crystal & symmetry & case & theory & result \\
\hline
TaMoSe$_{4}$ (tantalum molybdenum selenide) & Pmma & sheet, N = 2 layers & vdW-DF2 & WF 5.89 eV \\
SrAuAs (strontium gold arsenide) & P$\bar{6}$m2 & neutral arsenic on the gold site (AsAu), simulation box of 24 atoms & vdW-DF2 & N(E) within ~0.4 eV of E$_{F}$ 0.196 states/eV per atom \\